DFT results

Calculations on Nb (+1% equibiaxial strain in (001)) with MS2 yield a density of states within about 0.2 eV of the Fermi level of 1.575 states/eV per atom and a mean Fermi velocity of 5.378 10⁵ m/s.
Calculations on tetragonal TaRh2Cu (P4/mmm) with rSCAN yield a density of states within about 0.2 eV of the Fermi level of 0.160 states/eV per atom and a mean Fermi velocity of 5.730 10⁵ m/s.
With LDA, we obtain for tetragonal Cu5ZnSe (P4/mmm) (with the lattice vectors of Ni5ZnSe) a density of states within about 0.2 eV of the Fermi level of 0.274 states/eV per atom.
With WC, we obtain for hexagonal Hf3Ru3BP2 (P-62m) a density of states within about 0.2 eV of the Fermi level of 0.414 states/eV per atom.
With r2SCAN, we obtain for NbNi3 (Pmmn) (+0.8% biaxial strain in the (010) plane) a density of states within about 0.2 eV of the Fermi level of 0.625 states/eV per atom, an energy relative to the unstrained cell of 2.003 meV/atom and a mean in-plane stress, positive in tension of 3.289 GPa.
Calculations on AlNiCu4 (P4/mmm) with PBEsol (remark: doubtful: it relaxed to a cell whose proportions differ from the given one's by over 8%) yield a density of states within about 0.2 eV of the Fermi level of 0.466 states/eV per atom, an elastic constant C11 of 155.6 GPa, an elastic constant C12 of 188.2 GPa, an elastic constant C13 of 139.4 GPa, an elastic constant C33 of 230.6 GPa and an elastic constant C44 of 110.3 GPa.
With PBEsol+SOC, we obtain for cubic Mn3Rh (Pm-3m) (+2.25% equibiaxial strain in (001)) a density of states within about 0.2 eV of the Fermi level of 1.459 states/eV per atom, a largest spin moment on one atom of 0.585 μB and a largest orbital moment on one atom, in size of 0.009 μB. When unstrained Mn3Rh (cubic, Pm-3m) is measured, the ordered moment is 3.5 μB (for Mn, 4.2 K).
Calculations on hexagonal Mg3Sc3Au2 (P-62m) with HSE06 yield a density of states within about 0.2 eV of the Fermi level of 0.616 states/eV per atom.
Calculations on monoclinic CrAu5 (P2/m) with AM05 (remark: not the ground state) yield a density of states within about 0.2 eV of the Fermi level of 0.384 states/eV per atom, a spin polarisation near the Fermi level of 4.15 % and a largest spin moment on one atom of 3.873 μB.
Calculations on NiSi2P3 (Imm2) with LDA yield a density of states within about 0.2 eV of the Fermi level of 0.228 states/eV per atom.
Calculations on WP2 (Cmc21) (+2% biaxial strain in the (001) plane, other dimensions held) with r2SCAN yield a density of states within about 0.2 eV of the Fermi level of 0.183 states/eV per atom, an energy relative to the unstrained cell of 17.32 meV/atom and a mean in-plane stress, positive in tension of 8.932 GPa.
Calculations on fluorite-type AuIn2 with optB88-vdW yield a density of states within about 0.2 eV of the Fermi level of 0.349 states/eV per atom and a mean Fermi velocity of 11.97 10⁵ m/s.
With LAK, we obtain for WC-type NbN (under +1.2% shear between [11-20] and [0001]) a density of states within about 0.2 eV of the Fermi level of 0.063 states/eV per atom, an energy relative to the unstrained cell of 1.052 meV/atom and a shear stress of 2.540 GPa.
Calculations on LaScPtSi2 (I-4m2) with LAK yield a density of states within about 0.2 eV of the Fermi level of 0.268 states/eV per atom.
With r2SCAN, we obtain for tetragonal RhPd5 (P4/mmm) (-3% equibiaxial strain in (100)) a density of states within about 0.2 eV of the Fermi level of 1.744 states/eV per atom, an energy relative to the unstrained cell of 21.58 meV/atom and a mean in-plane stress, positive in tension of -7.569 GPa.
With LDA, we obtain for orthorhombic La3SnC (Imm2) (with the lattice vectors of La3SnO) a density of states within about 0.2 eV of the Fermi level of 0.759 states/eV per atom.